DFT results

With PBEsol on HSE06 geometries, we obtain for Mn_Si in 3C-carborundum (F-43m, No. 216) (3C polytype, charge -2, spin 5/2, about Td symmetry, nucleus: C with 4 Si at 1.88 to 1.90 Å, 3.61 Å from the atom with the most spin, mean of 12 alike) an A_iso(¹³C) of 1.10 MHz, a ¹³C anisotropic hyperfine parameter b (A∥ = a + 2b) of 0.31 MHz and a site spin magnetisation (Voronoi-cell integration) of 0.007 electrons.